{"compound": "orthorhombic La2NiCuSi4", "space_group": "Amm2", "method": "r²SCAN", "cell volume per atom [A^3/atom]": 18.3}